First-principles data

the Si-site vacancy in the interface region of SiO₂ on a 4H-SiC(11̄00) substrate (4H-SiC side of interface 1, depth 3.7 Å, site with 4 C neighbors) was studied in hybrid DFT (HSE06) (remark: one site in one model; one charge is only metastable; this method missed its lab check), where its ε(-3/-4) − E_VBM, 4H-SiC equals 3.31 eV, its E_C − ε(-3/-4) of 4H-SiC equals -0.17 eV, its (-3/-4) charge transition level above the VBM of amorphous SiO₂ equals 5.46 eV and its energy from the -3/-4 transition level up to the amorphous SiO₂ CBM equals 2.01 eV.